{"compound": "CaMgGeO4 olivine", "method": "r²SCAN shifted to the HSE06 gap", "direct-transition absorption onset at α = 1 × 10⁴ cm⁻¹ [eV]": 5.63, "computed onset energy in excess of the band gap E_g [eV]": 0.07, "direct-transition absorption onset at α = 10 × 10⁴ cm⁻¹ [eV]": 6.24, "α_dir(589 nm) [per μm]": 0.00, "ideal solar conversion efficiency of a 0.5 micron thick PV cell without phonon-assisted absorption [%]": 0.0}
{"compound": "MnPd3In", "space_group": "C2/c", "method": "r2SCAN", "computed electronic band gap [eV]": 0.00}
{"compound": "Mg3NiAl3Ge2", "space_group": "P-62m", "method": "r2SCAN", "Ni–Al nearest-neighbor distance [angstrom]": 2.50, "Al–Ge nearest-neighbor distance [angstrom]": 2.62, "Mg–Ni nearest-neighbor distance [angstrom]": 2.64}
{"compound": "Hf3ZnO", "space_group": "Cmcm", "method": "r2SCAN", "bandgap calculated with spin–orbit coupling (SOC) [eV]": 0.00}
{"compound": "ZnPdScO4", "space_group": "C2/c", "method": "r2SCAN", "per-atom electron population of the occupied O(2p) states": 5.0, "occupied O 2p band center relative to the valence band maximum [eV]": -3.89}
{"compound": "Sc14MgZr", "space_group": "Amm2", "method": "r2SCAN", "per-atom electron population of the occupied Sc(3d) states": 1.9, "normalized first moment of the occupied Sc 3d projected density of states about E_F [eV]": -0.87, "per-atom electron population of the occupied Zr(4d) states": 3.3, "normalized first moment of the occupied Zr 4d projected density of states about E_F [eV]": -0.95}
{"compound": "LaAu2InGe", "space_group": "P4/nmm", "method": "r2SCAN", "remark": "metallic, and in good metals electrons carry most of the heat", "Pugh's ratio B/G": 2.61, "P-wave velocity V_P [km/s]": 3.63, "transverse elastic wave velocity v_t [km/s]": 1.83, "mean sound velocity v_m [km/s]": 2.05, "Debye temp. [K]": 216, "theoretical minimum κ_L [W/(m·K)]": 0.51}
{"compound": "Ca3Th2UN6", "space_group": "C2/m", "method": "r2SCAN", "avg. Bader vol. (Ca) [Å^3]": 12.9, "avg. Bader vol. (Th) [Å^3]": 19.4, "avg. Bader vol. (U) [Å^3]": 16.6, "avg. Bader vol. (N) [Å^3]": 16.5}